{"formula": "Ag6Ca5Sr", "sg": "P2/m, No. 10", "case": "neutral strontium-on-calcium antisite defect (SrCa) (site 3 of 3), pure-element reservoirs, 24-atom supercell", "xc": "HSE", "remark": "doubtful: it includes the strain energy of another functional's geometry", "defect formation energy [eV]": 0.29}
{"formula": "Ag2S3", "sg": "Fdd2, No. 43", "case": "(100) surface plane, t_film = 9.0 Å", "xc": "HSE", "ionization energy [eV]": 6.14}
{"formula": "anti-CdI2-type tantalum hemicarbide", "case": "gallium-on-tantalum substitution (GaTa), 16.7% Ga-doped", "xc": "r2SCAN-L", "DOS within ~0.4 eV of E_F [states/eV per atom]": 0.372}
{"formula": "ZnCd3SSe3", "sg": "Pm, No. 6", "case": "neutral missing sulfur atom (VS), 32-site supercell", "xc": "evGW@r2SCAN", "computed width of the largest electronic gap close to E_F [eV]": 2.365, "computed highest occupied to lowest unoccupied eigenvalue gap [eV]": 2.365}